formula & symmetry & functional & remark & energy of mixing ΔE_mix (reference states: InGaS₂ and InGaTe₂, both in space group R3m) [meV atom⁻¹] \\
\hline
rhombohedral InGaTeS & R3m, rhombohedral & PBEsol+D3(BJ) & doubtful: it includes the strain energy of another functional's geometry & 92.16 \\